{"formula": "ferroelectric LiNbO3", "sg": "R3c", "case": "Ir on Li's site", "xc": "HSE06", "remark": "spin-orbit coupling matters here, and is left out; less sure for a partly filled d or f shell; an unsure finite-size correction; the carriers may be the host's own; a charge may not be stable; the host's gap is unsure", "charge-state transition level (5+/6+) referenced to the VBM [eV]": 0.37, "charge-state transition level (5+/6+) under the CBM [eV]": 4.76}
{"formula": "GaN", "case": "pair made of an Al-on-Ga substitution and a native N interstitial, most stable geometry for each charge state", "xc": "DD-r2SCAN", "remark": "not checked against measurements", "relaxation volume in charge state 0 [Å3]": 8.7, "dE_f/dε for biaxial strain in the (001) plane, tension positive, q = 0 [meV/%]": -188, "strain derivative of the defect formation energy for uniaxial stress along [100] (tensile strain positive), charge state 0, minimum over defect orientations [meV/%]": -101, "maximum ∂E_form/∂ε over orientations, uniaxial tension along [100] with lateral relaxation, charge state 0 [meV/%]": -2}